{"compound": "orthorhombic In₄P₂AsSb", "space_group": "Pmm2", "method": "LDA", "formation enthalpy [eV atom⁻¹]": -0.15}
{"compound": "trigonal Fe₂Rh₃Ge", "space_group": "P3̄m1", "method": "PBEsol", "formation enthalpy [eV atom⁻¹]": -0.21}
{"compound": "trigonal W₃Si₅C₈", "space_group": "P3m1", "method": "SevenNet-l3i5 (machine-learned potential)", "formation enthalpy [eV atom⁻¹]": 0.12}
{"compound": "tetragonal ScZrP₂", "space_group": "P4/mmm", "method": "PBEsol", "formation enthalpy [eV atom⁻¹]": -1.52}
{"compound": "In2B4N3As3", "space_group": "Amm2", "method": "rVV10", "formation enthalpy [eV atom⁻¹]": 0.43}
{"compound": "Bi5As4Se", "space_group": "Immm", "method": "SCAN", "remark": "doubtful: it includes the strain energy of another functional's geometry", "formation enthalpy [eV atom⁻¹]": 0.04}
{"compound": "W2S3Se", "space_group": "R3m", "system": "R3m order with 20% unlike pairs", "method": "LDA", "remark": "doubtful: it includes the strain energy of another functional's geometry", "formation enthalpy [eV atom⁻¹]": -0.94}
{"compound": "orthorhombic CaLa₃Se₄", "space_group": "Cmmm", "method": "optB88-vdW", "formation enthalpy [eV atom⁻¹]": -2.05}
{"compound": "Rh5Ni3", "space_group": "Cmmm", "method": "MACE-MPA-0 (machine-learned potential)", "formation enthalpy [eV atom⁻¹]": 0.05}
{"compound": "tetragonal VCu₈", "space_group": "I4/mmm", "method": "HSE06", "remark": "not the ground state; doubtful: it includes the strain energy of another functional's geometry", "formation enthalpy [eV atom⁻¹]": 0.05}
{"compound": "In3Al2BAs6", "space_group": "P3m1", "method": "r2SCAN", "formation enthalpy [eV atom⁻¹]": -0.24}
{"compound": "triclinic K₄In₄As₃P", "space_group": "P1", "method": "LDA", "remark": "doubtful: it includes the strain energy of another functional's geometry", "formation enthalpy [eV atom⁻¹]": -0.43}
{"compound": "Sc4TiSe3", "space_group": "Cmmm", "method": "HSE06", "remark": "not the ground state", "formation enthalpy [eV atom⁻¹]": -1.04}
{"compound": "Mg6ZnAl", "space_group": "P4/mmm", "method": "LDA", "remark": "doubtful: it includes the strain energy of another functional's geometry", "formation enthalpy [eV atom⁻¹]": 0.01}
{"compound": "trigonal Sc₄Sb₂BiP", "space_group": "P3̄m1", "method": "r2SCAN", "formation enthalpy [eV atom⁻¹]": -1.18}
{"compound": "monoclinic Si₂BGe", "space_group": "C2/m", "method": "RPA@r²SCAN", "remark": "doubtful: a label or description may not fit the structure that was computed", "formation enthalpy [eV atom⁻¹]": 0.99}
{"compound": "tetragonal Pb₂MgSi₂O₇", "space_group": "P4̄2₁m", "method": "PBEsol", "formation enthalpy [eV atom⁻¹]": -2.36}
{"compound": "Bi5SnS5", "space_group": "C2/m", "method": "WC", "remark": "doubtful: it includes the strain energy of another functional's geometry", "formation enthalpy [eV atom⁻¹]": -0.19}
{"compound": "Sc6PtTe2", "space_group": "P-62m", "method": "LDA", "remark": "doubtful: it includes the strain energy of another functional's geometry", "formation enthalpy [eV atom⁻¹]": -0.93}
{"compound": "monoclinic Ga₄In₄As₆BiSb", "space_group": "Pm", "method": "PET-OMAD-S (machine-learned potential)", "formation enthalpy [eV atom⁻¹]": -0.13}
{"compound": "rhombohedral NaSmSe₂", "space_group": "R3̄m", "method": "PET-OMat-S (machine-learned potential)", "formation enthalpy [eV atom⁻¹]": -1.70}
{"compound": "Li2CdSiS2Te2", "space_group": "C2", "method": "HSE06", "formation enthalpy [eV atom⁻¹]": -0.84}
{"compound": "monoclinic CuRuI₆", "space_group": "C2/m", "method": "PET-MAD-S 1.6 (machine-learned potential)", "remark": "doubtful: it includes the strain energy of another functional's geometry", "formation enthalpy [eV atom⁻¹]": -0.26}
{"compound": "tetragonal Sn₅Ge₃O₈", "space_group": "P4mm", "system": "P4mm-ordered, unlike-pair fraction 50%", "method": "MACE-MPA-0 (machine-learned potential)", "remark": "doubtful: it includes the strain energy of another functional's geometry", "formation enthalpy [eV atom⁻¹]": -1.26}
{"compound": "orthorhombic Fe₄Co₂PdNi", "space_group": "Amm2", "method": "PBEsol", "formation enthalpy [eV atom⁻¹]": 0.07}
{"compound": "hexagonal CsFeI₃", "space_group": "P6₃/mmc", "system": "ferromagnetic order", "method": "r2SCAN", "remark": "doubtful: the run may have ended in a false, metastable or unconverged electronic or spin state", "formation enthalpy [eV atom⁻¹]": -1.07}
{"compound": "tetragonal Ba₂InO₃F", "space_group": "P4/nmm", "method": "HSE06", "formation enthalpy [eV atom⁻¹]": -2.65}
{"compound": "Ir2PtNi", "space_group": "I-4m2", "method": "HSE06", "remark": "doubtful: it includes the strain energy of another functional's geometry", "formation enthalpy [eV atom⁻¹]": 0.06}
{"compound": "monoclinic MnAlCl₆", "space_group": "C2/m", "method": "r²SCAN+rVV10", "formation enthalpy [eV atom⁻¹]": -1.61}
{"compound": "monoclinic La₃GeS₂", "space_group": "C2/c", "method": "PET-OMAD-S (machine-learned potential)", "formation enthalpy [eV atom⁻¹]": -1.69}
{"compound": "monoclinic MnPtPdNi", "space_group": "P2/m", "method": "PBEsol", "formation enthalpy [eV atom⁻¹]": -0.10}
{"compound": "NaLi2Ba3SbBi2", "space_group": "Imm2", "method": "SevenNet-l3i5 (machine-learned potential)", "formation enthalpy [eV atom⁻¹]": -0.83}